{"compound": "UIrAl", "space_group": "P-62m, #189", "method": "r²SCAN", "density [g/cm³]": 13.34, "decomposition energy ΔEd (compound minus competing phases) [meV/atom]": -77, "cohesive energy [eV atom⁻¹]": 6.20, "density of states at the Fermi level [per eV per atom]": 0.60}